Computed values

With r²SCAN+D3(BJ), we obtain for chalcopyrite silver gallium selenide a formation energy of -0.52 eV atom⁻¹. When it is measured, the formation enthalpy is -239.4 kJ/mol, or -0.6203 eV/atom (298 K, EMF).
Calculations on SrZnSi$_{2}$N$_{4}$ in I$\bar{4}$ with GGA-PBEsol yield a formation energy of -0.97 eV atom⁻¹.
Calculations on MgAg$_{2}$GeS$_{4}$ in I$\bar{4}$2m with r²SCAN yield a formation energy of -0.65 eV atom⁻¹.
With DFT-LDA, we obtain for Ga$_{6}$AlSb$_{7}$ in I$\bar{4}$m2 (remark: doubtful: it includes the strain energy of another functional's geometry) a formation energy of -0.15 eV atom⁻¹.
With GGA-PBEsol, we obtain for RbIrSe2 in P-3m1 a formation energy of -0.61 eV atom⁻¹.
Calculations on MgAgAuGeS$_{4}$ in I$\bar{4}$ with r²SCAN yield a formation energy of -0.58 eV atom⁻¹.
With r²SCAN+rVV10, we obtain for Hf2PtSSe5 in P3m1 a formation energy of -1.23 eV atom⁻¹.
With PET-OMAD-S (machine-learned potential), we obtain for ordered Cd$_{0.2}$Hg$_{0.4}$Zn$_{0.4}$Se in I$\bar{4}$m2 a formation energy of -0.45 eV atom⁻¹.
With r²SCAN, we obtain for MgPt$_{2}$Al in I4/mmm a formation energy of -0.99 eV atom⁻¹.
Calculations on KNa3Se2 in P-4m2 with r²SCAN+D4 (remark: doubtful: it includes the strain energy of another functional's geometry) yield a formation energy of -1.22 eV atom⁻¹.
Calculations on Sc$_{7}$InO$_{12}$ in Pm with HSE (remark: doubtful: it includes the strain energy of another functional's geometry) yield a formation energy of -3.30 eV atom⁻¹.
With HSE, we obtain for Al2Tl2TeSe3 in P3m1 a formation energy of -0.67 eV atom⁻¹.
With DFT-LDA, we obtain for YScInN$_{3}$ in P2/m (remark: doubtful: it includes the strain energy of another functional's geometry) a formation energy of -1.42 eV atom⁻¹.
Calculations on ilmenite-type ZnGeO3 in R-3 with r²SCAN yield a formation energy of -1.79 eV atom⁻¹.
Calculations on TiZr2Zn3 in P4/mmm with GGA-PBEsol yield a formation energy of -0.27 eV atom⁻¹.
With r²SCAN, we obtain for LaZn$_{3}$Si in P4mm a formation energy of -0.43 eV atom⁻¹.